First-principles data

Compound & Functional & Remark & Forward barrier Ea,fwd, referenced to the adsorbed reactant [eV] & TS energy vs. gas-phase reactant [eV] \\
\hline
cyclo[CH₂CH₂CH₂CH₂CH₂CH₂CHCH]_ads → cyclo[CH₂CH₂CH₂CHCH₂CH₂CHCH]_ads + H_ads at the ruthenium (0001) surface & optB88-vdW//rev-vdW-DF2 & the same calculation in rev-vdW-DF2 missed its lab check & 0.89 & -0.88 \\